Calculated properties

Formula, Case, Method, Mean anion displacement relative to the cations [Å], Path-averaged effective charge of an anion [e]
polar orthorhombic (Pca21) ZrO2 with Ge on 6.25% of the cation sites, "(001) film at +2% biaxial strain, one quasi-random Zr30Ge2O64 cell, uniform polarization reversal with the polar and spacer layers swapping roles", r2SCAN+rVV10, 0.403, -1.85